Simulation summary

Crystal, Symmetry, System, Theory, Theoretical band gap [eV]
cubic W2CrMn, Fm-3m, with the lattice vectors of Nb2CrMn, DFT-PBEsol, 0.0